1. orthorhombic Al₅Ge (Cmmm): DFT-r2SCAN Al 3p PDOS per atom integrated over occupied states 2.0, occupied Al 3p band centre relative to EF -4.73 eV, Ge 4s PDOS per atom integrated over occupied states 1.5, occupied Ge 4s band centre relative to EF -7.74 eV, Ge 4p PDOS per atom integrated over occupied states 2.7, occupied Ge 4p band centre relative to EF -4.30 eV
2. hexagonal Hf₂InB (P6₃/mmc): DFT-r2SCAN B 2p PDOS per atom integrated over occupied states 2.7, occupied B 2p band centre relative to EF -1.81 eV
3. orthorhombic HfZrPdCu (Amm2): DFT-r2SCAN Hf 5d PDOS per atom integrated over occupied states 3.0, occupied Hf 5d band centre relative to EF -2.32 eV, Zr 4d PDOS per atom integrated over occupied states 3.1, occupied Zr 4d band centre relative to EF -2.09 eV, Pd 4d PDOS per atom integrated over occupied states 9.1, occupied Pd 4d band centre relative to EF -4.26 eV
4. hexagonal Sr₂Mg₁₂Zn₇ (P6̄): DFT-r2SCAN Zn 3d PDOS per atom integrated over occupied states 10, occupied Zn 3d band centre relative to EF -7.47 eV
5. hexagonal NbIrAl (P6̄2m): DFT-r2SCAN Nb 4d PDOS per atom integrated over occupied states 4.2, occupied Nb 4d band centre relative to EF -2.93 eV, Ir 5d PDOS per atom integrated over occupied states 7.9, occupied Ir 5d band centre relative to EF -3.74 eV, Al 3p PDOS per atom integrated over occupied states 2.3, occupied Al 3p band centre relative to EF -3.88 eV
6. tetragonal LaRhGeSi₂ (I4mm): DFT-r2SCAN Ge 4s PDOS per atom integrated over occupied states 1.3, occupied Ge 4s band centre relative to EF -8.82 eV, Ge 4p PDOS per atom integrated over occupied states 2.7, occupied Ge 4p band centre relative to EF -3.52 eV, Si 3p PDOS per atom integrated over occupied states 2.5, occupied Si 3p band centre relative to EF -3.79 eV
7. tetragonal Sc₂NiRh (P4/mmm): DFT-r2SCAN Sc 3d PDOS per atom integrated over occupied states 1.9, occupied Sc 3d band centre relative to EF -2.45 eV, Ni 3d PDOS per atom integrated over occupied states 8.9, occupied Ni 3d band centre relative to EF -2.12 eV, Rh 4d PDOS per atom integrated over occupied states 8.4, occupied Rh 4d band centre relative to EF -2.92 eV
8. monoclinic Ba₃IrIn (P2₁/c): DFT-r2SCAN Ba 5p PDOS per atom integrated over occupied states 6.0, occupied Ba 5p band centre relative to EF -14.24 eV, Ir 5d PDOS per atom integrated over occupied states 8.5, occupied Ir 5d band centre relative to EF -2.14 eV, In 5s PDOS per atom integrated over occupied states 1.6, occupied In 5s band centre relative to EF -5.17 eV
9. triclinic C₃₄H₃₂CoN₆O₆ (P1̄): r²SCAN+rVV10 C 2p PDOS per atom integrated over occupied states 2.6, centroid of the occupied C 2p PDOS (E_VBM = 0) -5.90 eV, O 2p PDOS per atom integrated over occupied states 4.8, centroid of the occupied O 2p PDOS (E_VBM = 0) -4.50 eV
10. rhombohedral LaScAu₄In₂ (R3̄m): DFT-r2SCAN Au 5d PDOS per atom integrated over occupied states 9.6, occupied Au 5d band centre relative to EF -4.89 eV, In 5s PDOS per atom integrated over occupied states 1.3, occupied In 5s band centre relative to EF -5.84 eV, In 5p PDOS per atom integrated over occupied states 2.4, occupied In 5p band centre relative to EF -3.04 eV
11. rhombohedral Y₂GaSe (R3̄m): DFT-r2SCAN Se 4p PDOS per atom integrated over occupied states 4.6, occupied Se 4p band centre relative to EF -4.49 eV
12. trigonal LiAc₃Co₂O₉ (P3̄m1): r²SCAN+U O 2p PDOS per atom integrated over occupied states 4.8, centroid of the occupied O 2p PDOS (E_VBM = 0) -2.11 eV